quartz (silica) (P3221), C-for-O substitution paired with Cu in an interstitial position (C_O–Cu_i), charge -1, atom: O with 1 Si at 1.57 Å and 1 Cu at 1.79 Å, 1.8 Å from the defect
functional: r²SCAN
O Bader charge q (ground state): -1.45 e
shift in the QTAIM atomic charge of O from its value in the defect-free crystal: 0.18 e